DFT results

GeSe2, 2D sheet by rev-vdW-DF2 => calculated bandgap energy 0.00 eV
ordered Si0.5Sn0.5O2 (space group Cmmm) by PBE => ρ 5.708 g/cm3, mean NN distance 1.854 angstrom, a-axis length 6.328 angstrom, lattice parameter b 6.506 angstrom, c lattice constant 2.979 angstrom, average distance from the Si site to its 6 nearest neighbors 1.846 angstrom
ordered TiNb0.5Ta0.5Si2 (space group Pmmm) by TPSS => calculated bandgap energy 0.00 eV
PdCoOSe (space group R3m) by PBE => density of electronic states g(E) within roughly 0.2 eV on either side of the Fermi level 0.707 states/eV per atom, ⟨vF⟩ 1.932 10⁵ m/s